Computed values

Within r2SCAN, Ta5Ge3 (I4/mcm, no. 140) is found to have a H adsorption energy (r2SCAN) of -1.20 eV, a r2SCAN-calculated adsorption energy E_ads for OH of -2.422 eV and a difference in adsorption energy (H minus OH) at the r2SCAN level of 1.22 eV.
Sc4Sb3Se (Cmmm, no. 65) was studied in r2SCAN (remark: +0.22 eV on another face), where its H adsorption energy (r2SCAN) equals 0.50 eV.
The (0 0 1) surface plane of Ir2Ba3O7 (I4/mmm, no. 139) was studied in r2SCAN, where its H adsorption energy (r2SCAN) equals 0.017 eV, its r2SCAN-calculated adsorption energy E_ads for CO equals -0.29 eV and its difference in adsorption energy (H minus CO) at the r2SCAN level equals 0.31 eV.
The (11-20) surface of SmMo6S8 (R-3) was studied in r2SCAN, where its H adsorption energy (r2SCAN) equals 0.01 eV, its r2SCAN-calculated adsorption energy E_ads for CH3 equals 1.03 eV and its difference in adsorption energy (H minus CH3) at the r2SCAN level equals -1.02 eV.
Within r2SCAN, the (1 1 0) surface plane of D03 triiron aluminide is found to have a H adsorption energy (r2SCAN) of -0.77 eV, a r2SCAN-calculated adsorption energy E_ads for CH3 of 0.20 eV and a difference in adsorption energy (H minus CH3) at the r2SCAN level of -0.98 eV.
Within r2SCAN, the (3 0 1) surface plane of Au8Mn (I4/mmm, no. 139) (slab: large) is found to have a H adsorption energy (r2SCAN) of 0.04 eV, a N adsorption energy (r2SCAN) of 1.63 eV and an E_ads(H) − E_ads(N) (r2SCAN) of -1.587 eV.
Within r2SCAN, the (10-10) surface plane of Nb3Se4 (P63/m, no. 176) is found to have a H adsorption energy (r2SCAN) of -1.00 eV.
Within r2SCAN, the (3 0 1) surface plane of AlCu2Pt6 (P42/mnm, no. 136) is found to have a H adsorption energy (r2SCAN) of -0.61 eV, a r2SCAN-calculated adsorption energy E_ads for CO of -1.891 eV and a difference in adsorption energy (H minus CO) at the r2SCAN level of 1.28 eV.
Within r2SCAN, the (0 0 1) surface plane of Al2Cr3B4 (Immm, no. 71) (slab: large) is found to have a H adsorption energy (r2SCAN) of -0.56 eV, a r2SCAN-calculated adsorption energy E_ads for OH of -1.745 eV and a difference in adsorption energy (H minus OH) at the r2SCAN level of 1.18 eV.
TaTi5C5 (Cm, no. 8) (slab: large) was studied in r2SCAN, where its H adsorption energy (r2SCAN) equals -1.14 eV, its Cl adsorption energy (r2SCAN) equals -2.53 eV and its E_ads(H) − E_ads(Cl) (r2SCAN) equals 1.39 eV.
The (1 0 0) surface plane of NbTe4 (niobium tetratelluride) (P4/mcc, no. 124) (slab: large) was studied in r2SCAN, where its H adsorption energy (r2SCAN) equals 0.29 eV, its N adsorption energy (r2SCAN) equals 2.18 eV and its E_ads(H) − E_ads(N) (r2SCAN) equals -1.89 eV.
Within r2SCAN, the (0 1 1) surface plane of MnP-type nickel germanide (slab: large) is found to have a H adsorption energy (r2SCAN) of -0.19 eV, a S adsorption energy (r2SCAN) of -0.84 eV and an E_ads(H) − E_ads(S) (r2SCAN) of 0.64 eV.
Within r2SCAN, the (0 0 1) surface plane of Nb3S2 (I4/mmm, no. 139) is found to have a H adsorption energy (r2SCAN) of 0.46 eV.
The (1 1 -3) surface plane of Ni3HfSi2 (C2/m, no. 12) was studied in r2SCAN, where its H adsorption energy (r2SCAN) equals -0.83 eV, its S adsorption energy (r2SCAN) equals -2.497 eV and its E_ads(H) − E_ads(S) (r2SCAN) equals 1.67 eV.
Within r2SCAN, the (10-10) surface of Ba3CoIr2O9 (P63/mmc) is found to have a H adsorption energy (r2SCAN) of -1.219 eV, a r2SCAN-calculated adsorption energy E_ads for CO of -1.00 eV and a difference in adsorption energy (H minus CO) at the r2SCAN level of -0.22 eV.
Within r2SCAN, the (1 0 0) surface plane of Al8Mn4Ce (I4/mmm, no. 139) is found to have a H adsorption energy (r2SCAN) of -0.43 eV, a S adsorption energy (r2SCAN) of -2.56 eV and an E_ads(H) − E_ads(S) (r2SCAN) of 2.13 eV.
Within r2SCAN, the (010) surface of Nd2Ni2Rh (Cmce) is found to have a H adsorption energy (r2SCAN) of -0.676 eV.
The (0 0 1) surface plane of Cu3Zr4 (I4/mmm, no. 139) was studied in r2SCAN, where its H adsorption energy (r2SCAN) equals -0.48 eV.
Within r2SCAN, the (0 0 1) surface plane of NiCaAs2 (Cmcm, no. 63) is found to have a H adsorption energy (r2SCAN) of 0.046 eV, a r2SCAN-calculated adsorption energy E_ads for CO of -1.21 eV and a difference in adsorption energy (H minus CO) at the r2SCAN level of 1.25 eV.
The (2 2 1) surface plane of Pd5Mn3 (Cmmm, no. 65) was studied in r2SCAN, where its H adsorption energy (r2SCAN) equals -0.52 eV, its S adsorption energy (r2SCAN) equals -1.786 eV and its E_ads(H) − E_ads(S) (r2SCAN) equals 1.27 eV.
The (221) surface of Fe4Ni3 (P-1) was studied in r2SCAN, where its H adsorption energy (r2SCAN) equals -0.761 eV.
The (001) surface of LaPr3Co8P8 (P4/mmm) was studied in r2SCAN, where its H adsorption energy (r2SCAN) equals -0.61 eV.
Within r2SCAN, the (1 0 1) surface plane of tetragonal Rh2CuO4 is found to have a H adsorption energy (r2SCAN) of -1.39 eV, a S adsorption energy (r2SCAN) of -0.57 eV and an E_ads(H) − E_ads(S) (r2SCAN) of -0.82 eV.
Within r2SCAN, Al3Ga2ZnTa2 (P-4m2, no. 115) is found to have a H adsorption energy (r2SCAN) of -0.79 eV.
Within r2SCAN, the (1 1 0) surface plane of ZnCu2Zr (Fm-3m, no. 225) is found to have a H adsorption energy (r2SCAN) of -0.947 eV.
ordered Hf0.5Ti1.5As (I4mm, no. 107) was studied in r2SCAN (remark: −1.38 eV on another face), where its H adsorption energy (r2SCAN) equals -0.85 eV.
Within r2SCAN, the (1 1 2) surface plane of D022 Ga3Ta is found to have a H adsorption energy (r2SCAN) of -0.48 eV, a r2SCAN-calculated adsorption energy E_ads for OH of -1.101 eV and a difference in adsorption energy (H minus OH) at the r2SCAN level of 0.62 eV.
Within r2SCAN, the (10-11) surface plane of 2H-barium nickelate (P63/mmc, no. 194) (slab: large) is found to have a H adsorption energy (r2SCAN) of -2.99 eV.
The (1 2 1) surface plane of AlCr4 (I4/m, no. 87) was studied in r2SCAN, where its H adsorption energy (r2SCAN) equals -0.91 eV, its r2SCAN-calculated adsorption energy E_ads for OH equals -1.766 eV and its difference in adsorption energy (H minus OH) at the r2SCAN level equals 0.85 eV.
Within r2SCAN, the (0 0 1) surface plane of RhZr2 (I4/mmm, no. 139) (slab: large) is found to have a H adsorption energy (r2SCAN) of -1.292 eV.
The (102) surface of CoNiGa2 (P4/mmm) was studied in r2SCAN, where its H adsorption energy (r2SCAN) equals -0.25 eV, its r2SCAN-calculated adsorption energy E_ads for CO equals -1.892 eV and its difference in adsorption energy (H minus CO) at the r2SCAN level equals 1.64 eV.
Within r2SCAN, the (1 1 2) surface plane of Ga5CoU (P4/mmm, no. 123) is found to have a H adsorption energy (r2SCAN) of -0.45 eV, a r2SCAN-calculated adsorption energy E_ads for CH3 of 0.78 eV and a difference in adsorption energy (H minus CH3) at the r2SCAN level of -1.23 eV.